Calculated properties

| Crystal | Space group | Theory | Result |
|---|---|---|---|
| tetragonal MgMnCu₄In₂ | P4/mmm | r2SCAN + spin-orbit coupling | μ_orb of Mn (spins ∥ c) 0.010 μB; orbital magnetic moment of manganese with spins along the a axis 0.009 μB |
| CsVP2S7 | C2 | r2SCAN + spin-orbit coupling | V orbital moment for magnetization along [0.69 0 1] -0.031 μB |
| monoclinic LiCu₃Ru₂O₆ | C2/m | r2SCAN + spin-orbit coupling | μ_orb of Ru (spins ∥ b) 0.057 μB; orbital magnetic moment of ruthenium with spins along the a axis 0.056 μB |
| orthorhombic FeNi | Pmma | r2SCAN + spin-orbit coupling | μ_orb of Fe (spins ∥ c) 0.059 μB; orbital magnetic moment of iron with spins along the a axis 0.056 μB |
| monoclinic Cr₂VSe₄ | C2/m | r2SCAN + spin-orbit coupling | Cr orbital moment for magnetization along [0.08 1 −0.99] 0.004 μB; V orbital moment for magnetization along [0.08 1 −0.99] -0.010 μB; Cr orbital moment for magnetization along [−0.17 1 0.09] 0.004 μB; V orbital moment for magnetization along [−0.17 1 0.09] -0.013 μB |
| FeCuAl2 | P4/mmm | r2SCAN + spin-orbit coupling | μ_orb of Fe (spins ∥ c) 0.032 μB; orbital magnetic moment of iron with spins along the a axis 0.035 μB |
| orthorhombic FeCoPt | Imm2 | r2SCAN + spin-orbit coupling | orbital magnetic moment of iron with spins along the a axis 0.046 μB; orbital magnetic moment of cobalt with spins along the a axis 0.044 μB; μ_orb of Fe (spins ∥ c) 0.053 μB; μ_orb of Pt (spins ∥ c) 0.090 μB |
| tetragonal CrCuGa₂ | P4/mmm | r2SCAN + spin-orbit coupling | μ_orb of Cr (spins ∥ c) -0.018 μB; orbital magnetic moment of chromium with spins along the a axis -0.017 μB |
| hexagonal Nb₂Mn₃Ir | P6₃/mmc | r2SCAN + spin-orbit coupling | Nb orbital moment for magnetization along [1 0.78 0] -0.003 μB; Mn orbital moment for magnetization along [1 0.78 0] 0.025 μB; Ir orbital moment for magnetization along [1 0.78 0] 0.028 μB; Nb orbital moment for magnetization along [−0.47 1 0] -0.007 μB; Mn orbital moment for magnetization along [−0.47 1 0] 0.036 μB; Ir orbital moment for magnetization along [−0.47 1 0] 0.010 μB |
| orthorhombic Mn₂GaB₂ | Cmmm | r2SCAN + spin-orbit coupling | μ_orb of Mn (spins ∥ b) 0.007 μB; orbital magnetic moment of manganese with spins along the a axis 0.008 μB |
| MnNiRh6 | P4/mmm | r2SCAN + spin-orbit coupling | μ_orb of Mn (spins ∥ c) 0.023 μB; orbital magnetic moment of manganese with spins along the a axis 0.029 μB |
| orthorhombic MnAu₂Zn₈ | Immm | r2SCAN + spin-orbit coupling | orbital magnetic moment of manganese with spins along the a axis 0.023 μB; μ_orb of Mn (spins ∥ b) 0.017 μB |
| ZrFeSi | P4/nmm | r2SCAN + spin-orbit coupling | μ_orb of Zr (spins ∥ c) -0.006 μB; μ_orb of Fe (spins ∥ c) 0.058 μB; orbital magnetic moment of zirconium with spins along the a axis -0.018 μB; orbital magnetic moment of iron with spins along the a axis 0.067 μB |
| rhombohedral NaVSe₂ | R-3m | r2SCAN + spin-orbit coupling | Se orbital moment for magnetization along [123] 0.009 μB |
| V3Mn2Ni | P4/mmm | r2SCAN + spin-orbit coupling | μ_orb of Mn (spins ∥ c) 0.011 μB; μ_orb of Ni (spins ∥ c) 0.017 μB; orbital magnetic moment of manganese with spins along the a axis 0.011 μB |
| orthorhombic BaSrMnTe₃ | Cmcm | r2SCAN + spin-orbit coupling | Mn orbital moment for magnetization along [1 −0.01 0] 0.036 μB; Mn orbital moment for magnetization along [0.06 1 0] 0.032 μB |